Simulation summary

According to DFT-r2SCAN, Rh<sub>2</sub>Y<sub>7</sub>Te<sub>2</sub> (No. 44) has a shear modulus of elasticity of 29 GPa and an elastic modulus (E) of 76 GPa.
At the r2SCAN+rVV10 level, CaBaSi (No. 129) shows a net spin moment of 0.00 Bohr magnetons per atom.
At the r2SCAN+U level, Bi23Cu8CmO48 (C2) shows a compression modulus of 49 GPa.
At the r2SCAN+rVV10 level, BeMgF<sub>4</sub> (No. 152) shows a net spin moment of 0.00 Bohr magnetons per atom.
At the DFT-r2SCAN level, ZrHf<sub>2</sub>YN<sub>5</sub> (No. 63) shows an E<sub>form</sub> of -1.93 eV atom⁻¹.
According to DFT-r2SCAN, Cu<sub>2</sub>FeMn<sub>4</sub>V<sub>5</sub> (No. 51) has a volume of 12.9 Å³ per atom.
According to DFT-r2SCAN, TaW3N6 (P63/mcm) has a compression modulus of 275 GPa.
At the DFT-HSE06 level, Lu<sub>2</sub>Ca<sub>2</sub>O<sub>5</sub> (No. 166) shows an E<sub>form</sub> of -3.25 eV atom⁻¹.
According to r2SCAN+rVV10, In<sub>9</sub>Mg (No. 166) has a compression modulus of 46 GPa.
At the DFT-r2SCAN level, Ba6NiBi2 (Amm2) shows a net spin moment of 0.00 Bohr magnetons per atom.
According to DFT-HSE06, Al<sub>2</sub>ZnSiN<sub>4</sub> (No. 7) has an assured HSE06 electron DOS effective mass of 0.34 m_0 and a smallest HSE06 direct gap between the first and second conduction bands near the band edge (up to 5 eV) of 1.52 eV.
At the r2SCAN+U level, V<sub>2</sub>Mg<sub>15</sub>O<sub>18</sub> (No. 5) shows a compression modulus of 164 GPa.